{"compound": "Zr2As", "space_group": "Pnma, orthorhombic", "method": "DFT (r2SCAN)", "mean Bader basin volume V_Bader of Zr [Å3]": 17.7, "mean Bader basin volume V_Bader of As [Å3]": 24.4}